r²SCAN ΔSCF on r²SCAN+rVV10 geometries gives a C atom (in C9H24HfN3; bonded to 3 H and N; one of 3 alike) of the adsorbed product of the step N-H* + Hf(NEtMe)4 → N-Hf(NEtMe)3* + HNEtMe on (101)-oriented α-cristobalite SiO2 with 4.9 × 10¹⁴ surface NH2 groups/cm² (adsorbate coverage of 0.61 per nm²) (remark: its lab check passed, but had no case like this; one of several forms of this termination; the surface is metastable, as it has a lower form; the product may have lower forms) a binding energy Eb of the carbon 1s level with respect to the vacuum level of the surface without adsorbates (calibrated to one measured line) of 289.75 eV.

PBEsol ΔSCF on r²SCAN+rVV10 geometries predicts that a C atom (bonded to 3 H and C; C-C 1.51 Å) of gaseous 4-methylamino-3-penten-2-one (Hacnac) (free molecule) has a C 1s XPS binding energy on the vacuum scale with single-line experimental calibration of 290.19 eV and a shift in C 1s core ionisation energy relative to carbon attached to 4 H in CH4 gas of -0.65 eV.